formula, space group, method, result
orthorhombic Cu2Si, Cmcm, r2SCAN, elastic constant C44 50.3 GPa; elastic constant C55 64.5 GPa; elastic constant C66 86.2 GPa
orthorhombic La2AgGa3, Fmmm, r2SCAN, elastic constant C11 73.0 GPa; elastic constant C12 49.5 GPa; elastic constant C13 53.1 GPa; elastic constant C22 145 GPa; elastic constant C23 38.8 GPa; elastic constant C33 142 GPa
orthorhombic Sc4NiSi8, Pmm2, r2SCAN, elastic constant C44 78.0 GPa; elastic constant C55 87.5 GPa; elastic constant C66 92.8 GPa
monoclinic V3Mo2Cr2, C2/m, r2SCAN, elastic constant C11 337 GPa; elastic constant C12 96.9 GPa; elastic constant C13 109 GPa; elastic constant C22 352 GPa; elastic constant C23 76.1 GPa; elastic constant C33 301 GPa
Gd4Co3Ga16, P4/mmm, r2SCAN, elastic constant C11 180 GPa; elastic constant C12 63.0 GPa; elastic constant C13 45.8 GPa; elastic constant C33 184 GPa; elastic constant C44 60.4 GPa; elastic constant C66 83.5 GPa
monoclinic Ba5Ir2, C2/c, r2SCAN, elastic constant C11 30.3 GPa; elastic constant C12 14.2 GPa; elastic constant C13 15.7 GPa; elastic constant C22 37.0 GPa; elastic constant C23 14.0 GPa; elastic constant C33 37.4 GPa
CaLaMo2O8, I-4, r2SCAN+U, elastic constant C16 28.4 GPa
tetragonal CaMnNiP2, I-4m2, r2SCAN, elastic constant C11 198 GPa; elastic constant C12 31.6 GPa; elastic constant C13 51.2 GPa; elastic constant C33 106 GPa; elastic constant C44 72.7 GPa; elastic constant C66 53.6 GPa
SrAg(SO4)2, P-1, r2SCAN, elastic constant C24 -1.1 GPa; elastic constant C25 -3.9 GPa; elastic constant C26 1.1 GPa; elastic constant C34 -14.6 GPa; elastic constant C35 -1.7 GPa; elastic constant C36 1.3 GPa
orthorhombic Ti5Al3, Cmmm, r2SCAN, elastic constant C11 132 GPa; elastic constant C12 73.2 GPa; elastic constant C13 98.3 GPa; elastic constant C22 173 GPa; elastic constant C23 81.9 GPa; elastic constant C33 170 GPa
orthorhombic Li4Ba3Bi4, Immm, r2SCAN+rVV10, elastic constant C44 17.6 GPa; elastic constant C55 26.0 GPa; elastic constant C66 32.9 GPa
rhombohedral BaV(SO4)2, R-3, r2SCAN+U, elastic constant C11 120 GPa; elastic constant C12 34.5 GPa; elastic constant C13 42.8 GPa; elastic constant C33 69.0 GPa; elastic constant C44 47.7 GPa; elastic constant C14 18.0 GPa